Crystal; System; Method; Remark; Result
Ta3B2 (100) on a Sb2Se3 (100) substrate; -; r²SCAN+rVV10 with HSE06 band edges; this method failed a lab check: a barrier's change between two metals on one substrate; "φ_Bn 1.00 eV; φ_Bp 0.34 eV"
fluorite-structured CdF2 (110)–Mo (110) interface; -; r²SCAN+rVV10; -; interfacial separation 1.43 angstrom
YF3 (010)/α-W (110) junction; -; r²SCAN+rVV10; "an idealized interface; this method failed its lab check"; "ion-relaxed inverse interfacial capacitance C_i⁻¹ 0.4 m²/F; relaxed-ion EOT penalty 0.1 angstrom"
YRh2 on CdS(0001); -; r²SCAN; -; interface energy E_int -0.75 J/m2
Pd2Ga/InP (001) interface; -; r²SCAN with HSE06 band edges; this method failed its lab check; "φ_Bn 0.44 eV; φ_Bp 0.90 eV"
RhSn on Ge(110); -; r²SCAN with HSE06 band edges; this method failed its lab check; "φ_Bn 0.65 eV; φ_Bp 0.00 eV"
NiSi(100)/Si(111) contact with Al dopant atoms on interfacial Si sites; 2D concentration of 1.3×10¹⁴ atoms per cm²; r²SCAN; "the contact is strongly strained; an idealized interface; this method failed its lab check"; "energy change on moving the impurity from the main interface site to a substitutional site in the silicon interior 1.54 eV; energy change on moving the solute from the main interface site to a substitutional site in the 6th Si atomic layer 1.31 eV; energy difference ΔE (substitutional site in the 3rd Si atomic plane minus main interfacial site) 0.88 eV; energy difference ΔE (substitutional site in the 2nd Si atomic plane minus main interfacial site) 0.21 eV; relative energy when substituting for Si in the first Si atomic layer (main interface site = 0) 0.44 eV; energy change on moving the impurity from the main interface site to the Si site in the second atomic layer of NiSi 0.00 eV"
Sb (01-12) contact to monolayer Sb2Te3; -; r²SCAN+rVV10 with HSE06 band edges; this method failed a lab check: a barrier's change between two contacts, against spectra; "φ_Bn -0.159 eV; φ_Bp 0.893 eV"
ZnSe (100)/CuBr (100), lattice match 2; -; r²SCAN+rVV10 with dielectric-dependent hybrid r²SCAN band edges; not checked against measurements; "ΔE_v (ZnSe relative to CuBr) -0.71 eV; ΔE_c (ZnSe relative to CuBr) -0.64 eV"
Au2Ga/Ge (001) interface; -; r²SCAN; -; interface energy E_int 0.50 J/m2
SiGe (110)/Si3Ge (112) [diamond structure (110)] junction; -; r²SCAN+rVV10; -; "interface separation work (W_sep) 3.32 J/m2; minimum distance across the interface 2.35 angstrom; interfacial dipole shift 0.14 eV"
Sc3CoC4/AlGaN2 (10-10) interface; -; r²SCAN with HSE06 band edges; this method failed its lab check; "φ_Bn 1.97 eV; φ_Bp 2.22 eV"